Compound; Symmetry; Case; Method; Remark; Formation energy per atom [eV atom⁻¹]
BaSr3In4As4; No. 107; -; r2SCAN; -; -0.89
LuScMn2Ru2Si4; No. 21; -; MACE-MPA-0 (machine-learned potential); -; -0.74
scheelite YNbO4; -; -; mBEEF; doubtful: it includes the strain energy of another functional's geometry; -3.51
NbSeSH; No. 160; 1/1 SL; r²SCAN+D3(BJ); -; -0.97